Crystal & Symmetry & System & Theory & Remark & Energy of formation [eV] \\
\hline
Y₂Ni₈GaAl & Cmmm & neutral aluminum-on-yttrium antisite defect (AlY), 36-atom simulation cell, with respect to the elemental phases & PBEsol & - & 1.74 \\
TaWMo & I4mm & neutral Mo-on-Ta antisite, 27-atom cell, from the pure elements & PBEsol & - & 0.40 \\
YAl₂ & Fd3̄m & neutral vacant aluminum site (VAl), 24-atom supercell, Al-rich conditions & SCAN & doubtful: it includes the strain energy of another functional's geometry & 2.26 \\
In4TeSeS2 & P3m1 & neutral Cu interstitial, under -1.5% of biaxial strain in the (0001) plane (on the ordered crystal's own axes), 32-atom cell, from the pure elements & PBE+D3 & doubtful: it includes the strain energy of another functional's geometry & 1.31 \\
ScInO₃ & R32 & neutral indium self-interstitial (Inᵢ), 40-atom simulation cell, with respect to the elemental phases & PBEsol & - & 6.21 \\
CdMg4SeTe4 & R-3m & neutral Te vacancy (next to 3 Cd and 3 Mg), 30-atom cell, from the pure elements & rev-vdW-DF2 & doubtful: it includes the strain energy of another functional's geometry & 1.80 \\
Sc5Al2N7 & C2/m & neutral N vacancy (site 2 of 4), 42-atom cell, from the pure elements & PBEsol & - & 3.30 \\
BN & F-43m & neutral N interstitial, 32-atom cell, B-rich & SevenNet-0 (machine-learned potential) & - & 9.03 \\
InGaSc₂N₄ & P3m1 & neutral vacant scandium site (VSc) (site 2 of 2), 32-atom simulation cell, with respect to the elemental phases & PBE & - & 9.84 \\
PtNi2Cu2Al5 & P3m1 & neutral Ni interstitial, 30-atom cell, from the pure elements & AM05 & doubtful: it includes the strain energy of another functional's geometry & -0.98 \\
GeSi₂N₄ & Cc & neutral vacant nitrogen site (VN) (site 3 of 4), 28-atom simulation cell, with respect to the elemental phases & PBE & doubtful & 4.95 \\
Li₂AgCl₃ & Immm & neutral interstitial fluorine atom (Fᵢ), 30-atom simulation cell, with respect to the elemental phases & SevenNet-l3i5+D3(BJ) (machine-learned potential) & - & -1.83 \\